La4SbTe2 (I-42d, No. 122) / r2SCAN+rVV10 / optical transmission window width above the lowest-energy plasmon 0.00 eV / photon-energy span of the hyperbolic band 0.00 eV / C*ab 32 / lightness index L* 58 / a* 32 / CIE b* 0.0
BaAgO2 (P4/mmm) / r2SCAN / optical transmission window width above the lowest-energy plasmon 0.00 eV / photon-energy span of the hyperbolic band 1.77 eV / C*ab 33 / lightness index L* 57 / a* 19 / CIE b* 28